α-cristobalite SiO2(101) slab bearing 4.9 single silanols (≡Si-OH) per square nanometer of surface, band of the rock of CH3 bonded to Si (the 3rd highest in wavenumber of 3 such; one mode per cell) at the reacting site before the step O-SiMe3* + InMe3 → O-InMe2* + SiMe4 (earlier: SiMe3(NMe2) binds at O-H and loses NMe2 as HNMe2), 1.6 nm² cell; rev-vdW-DF2 (remark: such values missed their lab check in r2SCAN+rVV10; less sure, as it couples to atoms that were held); harmonic vibrational frequency: 659 cm^-1
β-Si3N4(0001) with 6.0 NH2 and 6.0 NH per nm², band of the Si-N stretch of NH bonded to Ru and Si (one mode per cell) at the reacting site after the step N-H* + RuCp2 → N-Ru(C5H5)* + CpH, 1.5 nm² cell; r2SCAN+rVV10 (remark: such values missed their lab check in r2SCAN+rVV10; the product may have lower forms); harmonic vibrational frequency: 888 cm^-1